[BLYP] MoRu2Ni2 (space group I4mm, no. 107): DOS within ~0.4 eV of EF = 1.249 states/eV per atom
[TASK] Ga3AlAs2Sb2 (space group Cmm2), Be substituting for Al, 1 in 4: calculated maximum gap around the Fermi energy = 0.838 eV, calculated E_LUMO − E_HOMO = 0.000 eV
[PBEsol] Fe3Si (space group P63/mmc), (0001) surface, 6.1 Å film: WF = 5.0 eV
[r2SCAN] HfMn2Ga5 (space group C2/m, no. 12), tantalum incorporated on the hafnium sublattice (TaHf), 1/4 substitution: substitution energy E_sub = 1.2 eV
[PBEsol] thortveitite-type In2Ge2O7, lithium incorporated on the indium sublattice (LiIn), 1/6 substitution: cell length a = 6.549 Å, lattice constant b = 8.961 Å, unit-cell edge length c = 4.973 Å, mean dopant-site bond length (CN = 6) = 2.192 Å, volume change per atom = -0.347 %
[MACE-MPA-0 (machine-learned potential)] Cs2MoOCl5 (space group I4mm): arithmetic mean of the Voigt and Reuss shear moduli = 3.07 GPa, Young's modulus (Voigt–Reuss–Hill average) = 8.16 GPa, stiffness matrix element C11 = 7.99 GPa, stiffness matrix element C12 = 4.96 GPa, stiffness matrix element C13 = 9.36 GPa, stiffness matrix element C33 = 27.43 GPa
[TM] Lu3Sc3In2O (space group Fmm2, no. 42): DOS within ~0.4 eV of EF = 0.957 states/eV per atom
[AM05] Ba11Sr3 (space group C2/m, no. 12), lanthanum incorporated on the strontium sublattice (LaSr) (12-fold site), 1/6 substitution: DOS within ~0.4 eV of EF = 1.360 states/eV per atom
[r2SCAN] LaAs2 (space group P2_1/c, no. 14), (010) facet, 13.7-Å-thick slab: calculated bandgap energy = 0.0 eV
[HISS] Sn4GeSe10 (space group P-3m1, no. 164), neutral missing selenium atom (VSe) (site 5 of 5), 45-atom simulation cell: calculated maximum gap around the Fermi energy = 0.540 eV, calculated E_LUMO − E_HOMO = 0.540 eV
[HSE06] Li2SrPH (space group Cmcm, no. 63): effective mass of electrons = 0.78 m₀
[r2SCAN] Sr2AgCu3As4 (space group C222): cell length a = 6.138 Å, lattice constant b = 6.170 Å, unit-cell edge length c = 10.28 Å
[N12] SnS2 (space group Fd-3m, no. 227), iodine incorporated on the sulfur sublattice (IS), 1/32 substitution (remark: doubtful): substitution energy E_sub = 0.6 eV
[PBEsol] Ba2N6BrCl (space group Pm, no. 6): onset energy of strong light absorption (abs. coeff. 10/μm) = 4.412 eV, R at 589 nm = 13.12 %, refractive index at 589 nm = 2.136, imaginary part of the refractive index at 589 nm = 0.000, refractive index at 193 nm = 1.873, imaginary part of the refractive index at 193 nm = 0.650
[r2SCAN+D3(BJ)] RbInP (space group C2/m, no. 12), neutral missing indium atom (VIn), 36-atom simulation cell, with respect to the elemental phases: energy of formation = 3.0 eV
[r2SCAN] CaPb2Br6, neutral Pb vacancy in a sheet, 27-atom cell: E_vac − E_CBM = 6.6 eV
[PET-OMat-S (machine-learned potential)] Mg4YCu (space group Cmmm, no. 65), lead incorporated on the magnesium sublattice (PbMg) (site 2 of 6), 1/32 substitution: substitution energy E_sub = -0.5 eV
[TM] Cd6S4SeTe (space group P3m1, no. 156), neutral missing cadmium atom (VCd) (site 4 of 6), 36-atom simulation cell (remark: doubtful: the moment doesn't fit the electron count, so bands are partly filled on this k-mesh): total spin moment ms of the cell = 0.727 μB, maximum site-projected spin moment = 0.107 μB
[TM] BaMgAgGa (space group R3m, no. 160), (11-20) facet, 9.4-Å-thick slab: WF = 3.2 eV
[HSE06] Sr3Zr2RuO9 (space group P4/mmm, no. 123) (remark: doubtful): maximum site-projected spin moment = 1.592 μB
[r2SCAN] Au6Cu (space group I4/mmm, no. 139) (remark: doubtful: the cells may differ in a second way, such as a distortion that only some of them made, so their differences needn't come from the stated change): theoretical density = 17.70 g cm⁻³, average nearest-neighbor distance = 2.802 Å, cell length a = 2.938 Å, unit-cell edge length c = 27.06 Å, average distance from Au to its 12 nearest neighbors = 2.893 Å
[r2SCAN] Gd2ZrO5 (space group Cmcm, no. 63), (001) facet, 10.9-Å-thick slab: calculated bandgap energy = 3.2 eV
[HSE06] VPd (space group P4/mmm, no. 123), (110) facet, 3.8-Å-thick slab: DOS within ~0.2 eV of EF = 0.859 states/eV per atom
[BEEF-vdW] HfTa2Nb3N6 (space group P-6m2), C substituting for N (next to 6 Nb), 1 in 24: DOS within ~0.4 eV of EF = 0.261 states/eV per atom